Calculated properties

Q: What does WC give for aluminium tantalate (AlTaO4) [Cmmm, #65] (shear strain of +1.8% between the [100] and [001] directions) (remark: without LO-TO splitting)?
A: The ω_max(Γ) is 846 cm^-1.

Task: estimate the r²SCAN result for ReSTe [F-43m, #216] (remark: without LO-TO splitting).
Answer: ω_max(Γ) 449 cm^-1

Task: estimate the MACE-MPA-0 (machine-learned potential) result for AgHZnP2O7 [P-1, #2] (remark: without LO-TO splitting).
Answer: ω_max(Γ) 2599 cm^-1

Q: What does PET-OMAD-S (machine-learned potential) give for ordered Sc0.6In0.4N [C2/m, #12] (remark: without LO-TO splitting)?
A: The ω_max(Γ) is 579 cm^-1.

Task: estimate the GGA-PBEsol result for FeSi-type RuSi [P213] (at 1.5 GPa) (remark: without LO-TO splitting).
Answer: ω_max(Γ) 452 cm^-1

Task: estimate the PBE+D3(BJ) result for O1-nickel dioxide ((0001) in-plane biaxial strain of +1%, no out-of-plane cell relaxation) (remark: without LO-TO splitting).
Answer: ω_max(Γ) 618 cm^-1

Q: What does rigid-ion Morse (force field) give for lithium magnesium germanate (Li2MgGeO4) [C2/m, #12] (remark: without LO-TO splitting)?
A: The ω_max(Γ) is 814 cm^-1.

Task: estimate the PET-MAD-S 1.6 (machine-learned potential) result for CaMgNF [I-4m2, #119] (remark: without LO-TO splitting).
Answer: ω_max(Γ) 550 cm^-1

Task: estimate the PBE+D4 result for CaCdI4 [P2/m] (remark: without LO-TO splitting).
Answer: ω_max(Γ) 205 cm^-1

Q: What does GFN1-xTB (tight binding) give for a sheet of NbS2 (+2% biaxial strain in its plane) (remark: without LO-TO splitting)?
A: The ω_max(Γ) is 322 cm^-1.

Task: estimate the GFN1-xTB (tight binding) result for ordered AgI0.5Br0.5 [P4/nmm, #129] (remark: without LO-TO splitting).
Answer: ω_max(Γ) 134 cm^-1

Q: What does PET-OMat-S (machine-learned potential) give for magnesium germanium nitride (MgGeN2) [P3m1, #156] (under 4 GPa) (remark: without LO-TO splitting)?
A: The ω_max(Γ) is 805 cm^-1.

Q: What does MACE-MPA-0 (machine-learned potential) give for AlFeO3 [R3c, #161] (remark: not the ground state; without LO-TO splitting)?
A: The ω_max(Γ) is 614 cm^-1.

Task: estimate the MACE-MPA-0 (machine-learned potential) result for Si3Sn [Cm] (on the lattice of Ga3Sn) (remark: without LO-TO splitting).
Answer: ω_max(Γ) 287 cm^-1

Task: estimate the MACE-MPA-0 (machine-learned potential) result for PZT 50/50 (Pb2ZrTiO6) [P4/mmm, #123] (remark: without LO-TO splitting).
Answer: ω_max(Γ) 716 cm^-1

Task: estimate the EAM (force field) result for L10 AuCu ((001) in-plane biaxial strain of +2%, no out-of-plane cell relaxation) (remark: doubtful: it relaxed to a cell whose proportions differ from the given one's by over 8%; without LO-TO splitting).
Answer: ω_max(Γ) 180 cm^-1